DFT results

CH3C(C)O* → CH3CO* + C* on Co(0001) by RPBE//rev-vdW-DF2 (remark: not checked against measurements) → reaction energy (each species adsorbed separately) 0.59 eV